tetragonal (P42/nmc) Hf0.5Zr0.5O2 with Mg on 3.12% of the cation sites and compensating vacancies on 1.56% of the O sites, clamped to the polar phase's (001) plane at -3% biaxial strain, in its own lowest orientation, one quasi-random Zr16Hf15MgO63 cell / GGA-PBEsol (remark: the same calculation in r2SCAN+rVV10 missed its lab check) / tr(ε^S)/3 (static, relative): 45.3 / static dielectric constant ε_33 along the film normal (fixed strain, 4-fold axis along the normal): 19.3 / lowest principal static dielectric constant at constant strain: 19.3 / intermediate principal clamped static permittivity ε^S: 51.4 / largest principal low-frequency dielectric constant, clamped (fixed strain): 65.3
ZrO₂ (polar orthorhombic, Pca2_1) co-doped with La on 6.25% and Y on 6.25% of cation sites, with charge-compensating vacancies on 3.12% of the O sublattice, stress-free, one quasi-random Zr28La2Y2O62 cell / HSE06 (remark: the polar phase is strongly distorted; linear only in small fields) / tr(ε^S)/3 (static, relative): 28.3 / clamped static relative permittivity along a (long axis): 22.2 / ε_22^S (static): 27.6 / static dielectric constant along the polar c axis at fixed strain: 35.0
monoclinic Hf₀.₅Zr₀.₅O₂, space group P21/c, with Si substituted on 6.25% of the cation sublattice, clamped to the polar phase's (111) plane at -3% biaxial strain, in its own lowest orientation, one quasi-random Hf15Zr15Si2O64 cell / r²SCAN (remark: not checked against measurements; the monoclinic phase is strongly distorted) / tr(ε^S)/3 (static, relative): 21.2 / ε_r,⊥ (static, clamped), long axis ~55° and twofold axis ~55° to the film's normal, normal within its acute angle: 19.6 / average high-frequency dielectric constant ε_∞: 4.63 / lowest principal static dielectric constant at constant strain: 15.8 / intermediate principal clamped static permittivity ε^S: 20.9 / largest principal low-frequency dielectric constant, clamped (fixed strain): 26.9
perovskite SrTiO3 with 2 Nd for Sr and 1 Sr vacancy in 4 formula units, lowest arrangement found, stress-free, space group Cm, pseudocubic axes a ≤ b ≤ c, single domain at 0 K and fixed strain / GGA-PBEsol (remark: the same calculation in r2SCAN+rVV10 missed its lab check; a very soft mode makes the permittivity uncertain along one axis; functionals disagree over twofold along one direction; the cell is polar, so this may be a frozen ferroelectric's response; omits the quantum motion that keeps real SrTiO3 non-polar) / orientationally averaged static dielectric constant: 261 / static k-value in the a direction: 550 / b-axis static dielectric constant: 107 / ε_c(0): 125
gadolinium and tantalum co-doped tetragonal-phase HfO₂ (P42/nmc), at 12.5% and 12.5% of cation sites, respectively, stress-free, one quasi-random Hf24Gd4Ta4O64 cell / LDA (remark: the same calculation in r2SCAN+rVV10 missed its lab check; the tetragonal cell is distorted, and is tetragonal only on average) / tr(ε^S)/3 (static, relative): 34.3 / lowest principal static dielectric constant at constant strain: 26.7 / intermediate principal clamped static permittivity ε^S: 37.3 / largest principal low-frequency dielectric constant, clamped (fixed strain): 38.9
yttrium and tantalum co-doped tetragonal-phase HfO₂ (P42/nmc), at 6.25% and 6.25% of cation sites, respectively, stress-free, one quasi-random Hf28Y2Ta2O64 cell / r²SCAN+rVV10 (remark: this method missed its lab check; the tetragonal cell is distorted, and is tetragonal only on average; functionals disagree widely) / tr(ε^S)/3 (static, relative): 41.9 / lowest principal static dielectric constant at constant strain: 20.0 / intermediate principal clamped static permittivity ε^S: 49.6 / largest principal low-frequency dielectric constant, clamped (fixed strain): 56.0
Sr/W co-substituted Pca2₁ ZrO₂ (Sr on 3.12% of cation sites, W on 3.12% of cation sites), stress-free, one quasi-random Zr30SrWO64 cell / r²SCAN / tr(ε^S)/3 (static, relative): 27.8 / clamped static relative permittivity along a (long axis): 22.7 / ε_22^S (static): 30.1 / static dielectric constant along the polar c axis at fixed strain: 30.5
aluminum and niobium co-doped HfO₂, monoclinic P21/c polymorph, 12.5% and 12.5% of cation sites respectively, stress-free, one quasi-random Hf24Al4Nb4O64 cell / GGA-PBEsol / tr(ε^S)/3 (static, relative): 20.1 / lowest principal static dielectric constant at constant strain: 16.6 / intermediate principal clamped static permittivity ε^S: 20.9 / largest principal low-frequency dielectric constant, clamped (fixed strain): 22.8
polar orthorhombic (Pca21) HfO2, (001) film at -2% biaxial strain / r²SCAN+rVV10 (remark: not checked against measurements) / tr(ε^S)/3 (static, relative): 19.5 / κ along the surface normal of the film (static, fixed strain): 20.4 / average high-frequency dielectric constant ε_∞: 4.75 / clamped static relative permittivity along a (long axis): 17.4 / ε_22^S (static): 20.7 / static dielectric constant along the polar c axis at fixed strain: 20.4
Sr₅Ti₄O₁₃ member of the Ruddlesden-Popper homologous series, (001) film clamped to the lattice of SrRuO3, space group Cc, the ideal Ruddlesden-Popper cell's axes a ≤ b, single domain at 0 K and fixed strain / GGA-PBEsol (remark: the same calculation in r2SCAN+rVV10 missed its lab check; functionals disagree on whether it's polar; the cell is polar, so this may be a frozen ferroelectric's response; its symmetry isn't settled) / orientationally averaged static dielectric constant: 264 / static out-of-plane permittivity: 48.3 / static k-value in the a direction: 373 / b-axis static dielectric constant: 373 / ε_c(0): 48.3
P21/c Hf₀.₅Zr₀.₅O₂ with 6.25% of the cations replaced by Er, charge-balanced by O vacancies at 1.56% site concentration, clamped to the polar phase's (111) plane at +2% biaxial strain, in its own lowest orientation, one quasi-random Hf15Zr15Er2O63 cell / r²SCAN (remark: not checked against measurements) / tr(ε^S)/3 (static, relative): 19.5 / static permittivity normal to the film at fixed strain, with its long axis at about 55° to the film's normal, its twofold axis at about 55° to the film's normal and the normal within its obtuse angle: 20.1 / average high-frequency dielectric constant ε_∞: 4.76 / lowest principal static dielectric constant at constant strain: 16.5 / intermediate principal clamped static permittivity ε^S: 20.7 / largest principal low-frequency dielectric constant, clamped (fixed strain): 21.3
t-ZrO₂ (space group P42/nmc) with uncompensated vacancies on 1.56% of the O sublattice, clamped to the polar phase's (111) plane at +2% biaxial strain, in its own lowest orientation, Zr32O63 cell / r²SCAN+rVV10 (remark: this method missed its lab check; functionals disagree widely) / tr(ε^S)/3 (static, relative): 69.2 / static κ normal to the film at fixed strain, fourfold axis about 55° off the film normal: 31.8 / lowest principal static dielectric constant at constant strain: 17.8 / intermediate principal clamped static permittivity ε^S: 41.9 / largest principal low-frequency dielectric constant, clamped (fixed strain): 147.8
monoclinic (P21/c) Hf0.5Zr0.5O2 with Ba on 6.25% of the cation sites and compensating vacancies on 3.12% of the O sites, stress-free, one quasi-random Hf15Zr15Ba2O62 cell / LDA / tr(ε^S)/3 (static, relative): 18.8 / lowest principal static dielectric constant at constant strain: 15.6 / intermediate principal clamped static permittivity ε^S: 20.2 / largest principal low-frequency dielectric constant, clamped (fixed strain): 20.6
tetragonal (P42/nmc) HfO2 with C on 3.12% of the cation sites, stress-free, one quasi-random Hf31CO64 cell / HSE06 (remark: the same calculation in r2SCAN+rVV10 missed its lab check; the tetragonal cell is distorted, and is tetragonal only on average) / tr(ε^S)/3 (static, relative): 28.6 / lowest principal static dielectric constant at constant strain: 18.9 / intermediate principal clamped static permittivity ε^S: 30.6 / largest principal low-frequency dielectric constant, clamped (fixed strain): 36.3
perovskite-type SrZrO₃, (111) film at +2% biaxial strain, space group P21/c, pseudocubic axes a ≤ b ≤ c, single domain at 0 K and fixed strain / r²SCAN+rVV10 with PBEsol's Born charges and ε∞ (remark: not checked against measurements) / orientationally averaged static dielectric constant: 39.7 / static out-of-plane permittivity: 35.2 / static k-value in the a direction: 38.0 / b-axis static dielectric constant: 38.0 / ε_c(0): 43.2
anatase TiO2 with 1 Dy for Ti and 1 interstitial H in 8 formula units, lowest arrangement found, stress-free, space group P1, the ideal anatase cell's axes a ≤ b, single domain at 0 K and fixed strain / LDA (remark: the same calculation in r2SCAN+rVV10 missed its lab check; functionals disagree over twofold along one direction; the cell is polar, so this may be a frozen ferroelectric's response) / orientationally averaged static dielectric constant: 33.1 / static k-value in the a direction: 33.5 / b-axis static dielectric constant: 42.5 / ε_c(0): 23.4
perovskite SrTiO₃:La,Al (1 La_Sr + 1 Al_Ti per 4 f.u.), lowest arrangement found, (111) film clamped to the lattice of SrRuO3, space group P1, pseudocubic axes a ≤ b ≤ c, single domain at 0 K and fixed strain / r²SCAN+rVV10 with PBEsol's Born charges and ε∞ (remark: this method missed its lab check; functionals disagree on how polar it is; for one orientation of the dopants; the cell is polar, so this may be a frozen ferroelectric's response; omits the quantum motion that keeps real SrTiO3 non-polar) / orientationally averaged static dielectric constant: 167 / static out-of-plane permittivity: 129 / static k-value in the a direction: 151 / b-axis static dielectric constant: 276 / ε_c(0): 75.1
Pca2₁ ZrO₂ with 6.25% Er on cation sites, compensated by vacancies on 1.56% of O sites, (001) film at +2% biaxial strain, one quasi-random Zr30Er2O63 cell / r²SCAN+rVV10 (remark: not checked against measurements) / tr(ε^S)/3 (static, relative): 27.5 / κ along the surface normal of the film (static, fixed strain): 29.7 / average high-frequency dielectric constant ε_∞: 4.97 / clamped static relative permittivity along a (long axis): 22.2 / ε_22^S (static): 30.5 / static dielectric constant along the polar c axis at fixed strain: 29.7
tetragonal P42/nmc Hf₀.₅Zr₀.₅O₂ with Ba substituting 3.12% of the cation sites and charge-compensating vacancies on 1.56% of the O sites, clamped to the polar phase's (111) plane at -1% biaxial strain, in its own lowest orientation, one quasi-random Zr16Hf15BaO63 cell / r²SCAN (remark: the same calculation in r2SCAN+rVV10 missed its lab check; the tetragonal cell is distorted, and is tetragonal only on average) / tr(ε^S)/3 (static, relative): 30.4 / static κ normal to the film at fixed strain, fourfold axis about 55° off the film normal: 30.8 / lowest principal static dielectric constant at constant strain: 27.3 / intermediate principal clamped static permittivity ε^S: 30.9 / largest principal low-frequency dielectric constant, clamped (fixed strain): 33.1
monoclinic P21/c ZrO₂, clamped to the polar phase's (101) plane at -1% biaxial strain, in its own lowest orientation / r²SCAN (remark: not checked against measurements; the monoclinic phase is strongly distorted) / tr(ε^S)/3 (static, relative): 38.6 / static permittivity normal to the film (at fixed strain, with its long axis at about 45° to the film's normal, its twofold axis in the film's plane and the normal within its acute angle): 31.0 / average high-frequency dielectric constant ε_∞: 4.84 / lowest principal static dielectric constant at constant strain: 17.6 / intermediate principal clamped static permittivity ε^S: 29.0 / largest principal low-frequency dielectric constant, clamped (fixed strain): 69.1
Ca-substituted rocksalt MgO (2 Ca_Mg per 16-f.u. cell), one quasi-random cell, stress-free, space group Fmmm, pseudocubic axes a ≤ b ≤ c, single domain at 0 K and fixed strain / GGA-PBEsol (remark: the same calculation in r2SCAN+rVV10 missed its lab check; r2SCAN+rVV10 misses the rise in permittivity seen in real (Be,Mg)O films) / orientationally averaged static dielectric constant: 12.1 / static k-value in the a direction: 12.1 / b-axis static dielectric constant: 12.1 / ε_c(0): 12.2
La/Ta co-substituted Pca2₁ ZrO₂ (La on 3.12% of cation sites, Ta on 3.12% of cation sites), stress-free, one quasi-random Zr30LaTaO64 cell / r²SCAN / tr(ε^S)/3 (static, relative): 26.9 / clamped static relative permittivity along a (long axis): 22.5 / ε_22^S (static): 29.3 / static dielectric constant along the polar c axis at fixed strain: 28.9
ZrO₂ (Pca2₁) doped with Ge at 6.25% of the cation sublattice, (001) film at +1% biaxial strain, one quasi-random Zr30Ge2O64 cell / LDA (remark: not checked against measurements) / tr(ε^S)/3 (static, relative): 27.2 / κ along the surface normal of the film (static, fixed strain): 30.1 / average high-frequency dielectric constant ε_∞: 5.44 / clamped static relative permittivity along a (long axis): 21.0 / ε_22^S (static): 30.3 / static dielectric constant along the polar c axis at fixed strain: 30.1
rutile TiO2 with 1 Mg for Ti and 1 O vacancy in 8 formula units, lowest arrangement found, (110) film at 0% biaxial strain, space group Cm, the ideal rutile cell's axes a ≤ b, single domain at 0 K and fixed strain / LDA (remark: the same calculation in r2SCAN+rVV10 missed its lab check; for one orientation of the dopants; the cell is polar, so this may be a frozen ferroelectric's response; undoped rutile TiO2 comes out much too soft) / orientationally averaged static dielectric constant: 70.5 / static out-of-plane permittivity: 65.1 / static k-value in the a direction: 63.0 / b-axis static dielectric constant: 63.0 / ε_c(0): 85.6
TiO₂ in the rutile structure with Pb on 2 of the Ti sites and vacancies on 2 of the O sites in 8 formula units, lowest arrangement found, stress-free, space group Cm, the ideal rutile cell's axes a ≤ b, single domain at 0 K and fixed strain / r²SCAN+rVV10 with PBEsol's Born charges and ε∞ (remark: this method missed its lab check; the rutile cell is probably only metastable; the rutile cell is partly reconstructed; the cell is polar, so this may be a frozen ferroelectric's response; undoped rutile TiO2 comes out much too soft) / orientationally averaged static dielectric constant: 53.2 / static k-value in the a direction: 60.6 / b-axis static dielectric constant: 60.6 / ε_c(0): 38.5
Pca2₁ Hf₀.₅Zr₀.₅O₂ with 3.12% Ca on cation sites, compensated by vacancies on 1.56% of O sites, (111) film at -2% biaxial strain, one quasi-random Zr16Hf15CaO63 cell / GGA-PBEsol (remark: not checked against measurements) / tr(ε^S)/3 (static, relative): 23.6 / κ along the surface normal of the film (static, fixed strain): 25.2 / average high-frequency dielectric constant ε_∞: 5.27 / clamped static relative permittivity along a (long axis): 20.2 / ε_22^S (static): 24.7 / static dielectric constant along the polar c axis at fixed strain: 25.8
P21/c ZrO₂ with 6.25% of the cations replaced by La, charge-balanced by O vacancies at 1.56% site concentration, clamped to the polar phase's (001) plane at 0% biaxial strain, in its own lowest orientation, one quasi-random Zr30La2O63 cell / r²SCAN (remark: not checked against measurements) / tr(ε^S)/3 (static, relative): 21.1 / static relative permittivity perpendicular to the film plane, strain held fixed, long axis along the normal and twofold axis lying in the plane: 17.8 / average high-frequency dielectric constant ε_∞: 4.85 / lowest principal static dielectric constant at constant strain: 17.5 / intermediate principal clamped static permittivity ε^S: 22.8 / largest principal low-frequency dielectric constant, clamped (fixed strain): 23.1
HfO₂ (Pca2₁) doped with Ce at 18.8% of the cation sublattice, stress-free, one quasi-random Hf26Ce6O64 cell / GGA-PBEsol / tr(ε^S)/3 (static, relative): 26.8 / clamped static relative permittivity along a (long axis): 23.2 / ε_22^S (static): 28.0 / static dielectric constant along the polar c axis at fixed strain: 29.2
Pca2₁ HfO₂ with 6.25% Y on cation sites, compensated by vacancies on 1.56% of O sites, (001) film at +3% biaxial strain, one quasi-random Hf30Y2O63 cell / GGA-PBEsol (remark: not checked against measurements) / tr(ε^S)/3 (static, relative): 27.0 / κ along the surface normal of the film (static, fixed strain): 27.8 / average high-frequency dielectric constant ε_∞: 5.04 / clamped static relative permittivity along a (long axis): 21.7 / ε_22^S (static): 31.6 / static dielectric constant along the polar c axis at fixed strain: 27.8
monoclinic (P21/c) Hf0.5Zr0.5O2 with Be on 3.12% of the cation sites and compensating vacancies on 1.56% of the O sites, stress-free, one quasi-random Zr16Hf15BeO63 cell / r²SCAN / tr(ε^S)/3 (static, relative): 18.5 / lowest principal static dielectric constant at constant strain: 15.4 / intermediate principal clamped static permittivity ε^S: 19.5 / largest principal low-frequency dielectric constant, clamped (fixed strain): 20.6
Mo-substituted orthorhombic Pca2_1 HfO₂ (Mo on 6.25% of cation sites) compensated by vacancies on 3.12% of cation sites, stress-free, one quasi-random Hf29Mo2O64 cell / LDA / tr(ε^S)/3 (static, relative): 22.5 / clamped static relative permittivity along a (long axis): 21.0 / ε_22^S (static): 23.8 / static dielectric constant along the polar c axis at fixed strain: 22.7
HfO₂ (polar orthorhombic, Pca2_1) co-doped with La on 3.12% and Gd on 3.12% of cation sites, with charge-compensating vacancies on 1.56% of the O sublattice, stress-free, one quasi-random Hf30LaGdO63 cell / LDA / tr(ε^S)/3 (static, relative): 21.6 / clamped static relative permittivity along a (long axis): 19.6 / ε_22^S (static): 23.1 / static dielectric constant along the polar c axis at fixed strain: 22.2